{"compound": "cubic MgSb3", "space_group": "#229", "method": "r2SCAN+rVV10", "theoretical bandgap [eV]": 0.0}
{"compound": "tetragonal Ag2Zn3ThTe2O12", "space_group": "#142", "method": "r²SCAN", "theoretical bandgap [eV]": 1.2}
{"compound": "tetragonal Gd2CrN2", "space_group": "#139", "method": "r²SCAN", "theoretical bandgap [eV]": 0.0}
{"compound": "triclinic Na4PoO5", "space_group": "#2", "method": "HSE", "theoretical bandgap [eV]": 2.7}